compound; symmetry; case; functional; result
Pd2GeSi; Pmc21; (010) surface, 18.8 Å film; optB86b-vdW; work function 4.56 eV
TiTa2W3; P2/m, no. 10; -; r2SCAN; density of states within about 0.2 eV of the Fermi level 0.901 states/eV per atom